{"formula": "C₄H₂Ag₂O₄", "sg": "No. 14", "xc": "r²SCAN+rVV10", "formation energy [eV atom⁻¹]": -0.52}